r2SCAN+rVV10 run on CaF2(111) slab, top Ca atom (originally bonded to 7 F) carrying 2 Cl (the surface has 2 F fewer), 1.52 nm² cell finished: net Bader charge on the Ca atom = 1.66 e, total net charge on the ligands (Bader) = -1.62 e, outward movement of the Ca atom = 0.03 angstrom, shortest Ca–surface bond length = 2.29 angstrom, remaining back-bond count of the Ca atom to the surface = 5